Calculated properties

Within DFT (r2SCAN), Cu2BeSnS4 (space group I-4) is found to have a V/N of 18.4 Å3/atom.